First-principles data

GGA-PBEsol run on Ni₃PtGe₂Si₂ [Pm] finished: mean Pt-site bond distance (CN = 10) = 2.599 Å
GGA-PBEsol run on ordered PtGe₀.₂₅Si₀.₇₅ [Pm] finished: mean Pt-site bond distance (CN = 10) = 2.684 Å
GGA-PBEsol run on Pt₃PdSiGe₃ [Pm] finished: mean Pt-site bond distance (CN = 10) = 2.710 Å
GGA-PBEsol run on Co2Pt2GeSi3 [Pm] finished: mean Pt-site bond distance (CN = 10) = 2.646 Å
GGA-PBEsol run on Pt₃IrSi₄ [Pm] finished: mean Pt-site bond distance (CN = 10) = 2.658 Å
GGA-PBE run on PtCoGeSi [Pm] finished: mean Pt-site bond distance (CN = 10) = 2.641 Å
r2SCAN meta-GGA run on Ni₂Pt₂SiGe₃ [Pm] finished: mean Pt-site bond distance (CN = 10) = 2.673 Å
GGA-PBEsol run on Pt2Ni2GeSi3 [Pm] finished: mean Pt-site bond distance (CN = 10) = 2.636 Å